The reaction Hf(NMe2)4 → Hf(NMe2)3* + NMe2* (dissociative adsorption) on bare hexagonal La2O3(0001) (1.20 nm² cell) was studied in r²SCAN+rVV10 (remark: this method missed its lab check on barriers; the saddle may be that of another motion), where its barrier height referenced to the adsorbed state equals 1.03 eV, its ETS − E(separated reactants) equals -1.63 eV, its Ea,rev equals 0.02 eV and its overall energy barrier (largest rise from any state to a later one) equals 1.03 eV.
Si on an outer site of N in free-standing monolayer MoSi2N4 was studied in rev-vdW-DF2 (remark: depends on the cell's size; not checked against measurements), where its formation energy when neutral (from diamond-structure Si and N2 gas) equals 5.03 eV.